DFT results

According to r²SCAN, Pr3Co11B4 (space group P6/mmm) has a ρ of 8.32 g/cm3.

According to r²SCAN, NiPt5 (space group Cmmm) (remark: elastically unstable) has a ρ of 19.2 g/cm3.

According to r²SCAN, La10GaSi5 (space group C2) has a ρ of 5.78 g/cm3.

At the r²SCAN level, BaYCuSeS2 (space group Cmcm) (remark: elastically unstable) shows a ρ of 4.89 g/cm3.

According to r²SCAN, Nb2PdSn (space group P4/mmm) (remark: elastically unstable) has a ρ of 9.64 g/cm3.

At the r²SCAN+U+rVV10 level, AuTiF6 (space group C2/m) (remark: elastically unstable) shows a ρ of 5.50 g/cm3.

At the r²SCAN level, CaAgSn2 (space group Cmcm) (remark: elastically unstable) shows a ρ of 6.38 g/cm3.

According to r²SCAN+U, CuCrF5 (space group C2/c) has a ρ of 4.13 g/cm3.